| crystal | symmetry | functional | result |
|---|---|---|---|
| Tl₂ScInTe₄ | I4̄2m | HSE | computed bandgap energy 1.4 eV |
| KFeO2 | I-42d | r2SCAN+U+rVV10 | density 3.41 g cm⁻³ |